{"formula": "LaMnAl3", "sg": "R-3m", "case": "Co dopant on a Mn site, 1 in 7", "xc": "AM05", "remark": "doubtful: it includes the strain energy of another functional's geometry", "energy of substitution [eV]": -0.72}
{"formula": "HgP2", "sg": "Cm", "case": "As dopant on a P site (site 2 of 2), 1 in 24", "xc": "r2SCAN+D3(BJ)", "energy of substitution [eV]": 0.07}
{"formula": "Cr3Ge", "sg": "Pm-3n", "case": "Ni dopant on a Cr site, 1 in 24", "xc": "DFT (PBEsol)", "energy of substitution [eV]": 0.81}
{"formula": "NbCu2", "sg": "P6/mmm", "case": "Hf substituting for Nb, 1 in 12", "xc": "r2SCAN+rVV10", "energy of substitution [eV]": -0.50}
{"formula": "Ta5CN4", "sg": "P-6m2", "case": "B dopant on a N site (site 2 of 2), 1 in 16", "xc": "r2SCAN+SOC", "energy of substitution [eV]": 3.37}
{"formula": "CaIn2Ge2", "sg": "P-3m1", "case": "La dopant on a Ca site, 1 in 6", "xc": "PET-OMat-S (machine-learned potential)", "energy of substitution [eV]": -0.60}
{"formula": "6R-tantalum(IV) selenide", "sg": "R3m", "case": "Sn dopant on a Ta site (site 2 of 2), 1 in 8", "xc": "rVV10", "energy of substitution [eV]": 2.90}
{"formula": "cinnabar-type mercury(II) selenide", "case": "Pt dopant on a Hg site, 1 in 12", "xc": "vdW-DF-C09", "remark": "doubtful: it includes the strain energy of another functional's geometry", "energy of substitution [eV]": 0.96}
{"formula": "WSe6ICl6", "sg": "P-1", "case": "P dopant on a Se site (site 3 of 3), 1 in 12", "xc": "PET-MAD-S 1.6 (machine-learned potential)", "remark": "doubtful: it includes the strain energy of another functional's geometry", "energy of substitution [eV]": 0.61}
{"formula": "pilsenite (Bi4Te3)", "sg": "R-3m", "case": "Sn dopant on a Bi site (6-fold site), 1 in 16", "xc": "DFT (PBEsol)", "energy of substitution [eV]": -0.09}
{"formula": "Ga4NPAs2", "sg": "I-42m", "case": "Ge dopant on a Ga site, 1 in 16", "xc": "SevenNet-l3i5 (machine-learned potential)", "energy of substitution [eV]": 0.79}
{"formula": "SrCuAs", "sg": "P63/mmc", "case": "Pb substituting for Cu, 1 in 8", "xc": "DFT-LDA", "remark": "doubtful: it includes the strain energy of another functional's geometry", "energy of substitution [eV]": 1.69}
{"formula": "Ca4InSb", "sg": "P4/mmm", "case": "Sn dopant on a Sb site, 1 in 4", "xc": "r2SCAN meta-GGA", "energy of substitution [eV]": 1.16}
{"formula": "CuBC4N4", "sg": "P-43m", "case": "Mn substituting for Cu, 1 in 4", "xc": "PET-OMat-S (machine-learned potential)", "energy of substitution [eV]": -0.72}
{"formula": "Ta5NbAs3P3", "sg": "P3m1", "case": "C dopant on a P site (site 1 of 3), 1 in 9", "xc": "HSE06 hybrid DFT", "energy of substitution [eV]": 2.48}
{"formula": "kawazulite (Bi2Te2Se)", "case": "Sc dopant on a Bi site, 1 in 14", "xc": "DFT-LDA", "remark": "doubtful: it includes the strain energy of another functional's geometry", "energy of substitution [eV]": -2.68}